Q: What does r²SCANh give for indium gallium rhodium oxide (In2Ga13RhO24) (P1)?
A: The E_f is -2.00 eV atom⁻¹.